Calculations on In₂Li₂Se₃Te (No. 5) with DFT-LDA yield a volume per atom of 26.2 Å³/atom. Calculations on GaAl3P2As2 (Pmm2) (at 3 GPa) with DFT (r2SCAN) yield an a-axis lattice constant of 3.897 Å, a unit cell dimension b of 3.898 Å, a unit-cell parameter c of 10.99 Å, a D_calc of 3.603 g/cm3, an average nearest-neighbor distance of 2.377 Å and a shortest center-to-vertex distance in the Al coordination polyhedron of 2.353 Å. With DFT-LDA, we obtain for BaAs₂B₂O₇ (No. 155) an average electronic part of the relative permittivity of 3.635, a directionally averaged long-wavelength refractive index of 1.906 and a refractive index difference ne − no of -0.129. Calculations on AlFe (No. 74) (under biaxial strain of +1% in the (001) plane) with PBEsol+DMFT yield a maximum long-time d-shell magnetic moment in the paramagnetic phase of 1.264 μ_B, a maximum equal-time d-shell moment of 2.043 μ_B and a quasiparticle mass enhancement of 3.386.